{"formula": "Ba2Se2S", "sg": "Cmc21", "xc": "DD-r2SCANH", "calculated bandgap energy [eV]": 3.01}
{"formula": "cesium hexafluoroosmate(V)", "sg": "R-3m", "xc": "r²SCAN", "calculated bandgap energy [eV]": 2.13}
{"formula": "In2Ga5Sb4As3", "sg": "Cm", "xc": "MS0", "calculated bandgap energy [eV]": 0.00}
{"formula": "NaPtPS2O2", "sg": "Ima2", "xc": "r²SCAN", "calculated bandgap energy [eV]": 2.17}
{"formula": "CsKO2Cl", "sg": "Cm", "case": "cell parameters taken from CsRbO2Cl", "xc": "HSE06", "calculated bandgap energy [eV]": 0.00}
{"formula": "CdZn3SeTe3", "sg": "R3m", "case": "under 8 GPa", "xc": "PBEsol", "calculated bandgap energy [eV]": 1.21}
{"formula": "HfPd2Zn", "sg": "P63/mmc", "xc": "HSE06", "calculated bandgap energy [eV]": 0.00}
{"formula": "Cs2AuScH6", "sg": "Cm", "xc": "HSE06", "calculated bandgap energy [eV]": 3.24}
{"formula": "C49 hafnium disilicide", "sg": "Cmcm", "case": "biaxial ε_∥ = +1%, (010) plane", "xc": "HSE06", "calculated bandgap energy [eV]": 0.00, "experimental value": "unstrained HfSi2 (Cmcm): band gap = 0 eV (metallic, no gap)"}
{"formula": "theta-aluminum oxide", "xc": "MS-B86bl", "calculated bandgap energy [eV]": 5.04, "experimental value": "band gap = 7.4 eV (θ)"}
{"formula": "Zr5Mo", "sg": "C2/m", "xc": "HISS", "calculated bandgap energy [eV]": 0.00}
{"formula": "AgCuZn2", "sg": "Pmmn", "case": "cell parameters taken from PdCuZn2", "xc": "HSE06", "calculated bandgap energy [eV]": 0.00}
{"formula": "Cs2SnCl4I2", "sg": "I4/mmm", "xc": "TM", "calculated bandgap energy [eV]": 1.40}
{"formula": "wurtzite SiGe", "xc": "HSE06", "calculated bandgap energy [eV]": 0.97, "experimental value": "Si0.5Ge0.5 (alloy, amorphous): optical gap = 1.45 eV (film, hydrogenated a-Si,Ge:H, about 50 at.% Ge, glow discharge, Tauc plot)"}
{"formula": "GeSnS2Te2", "sg": "P3m1", "case": "cell parameters taken from TiSnS2Te2", "xc": "HISS", "calculated bandgap energy [eV]": 0.00}
{"formula": "BaCu2Al", "sg": "C2/m", "xc": "PBEsol", "calculated bandgap energy [eV]": 0.00}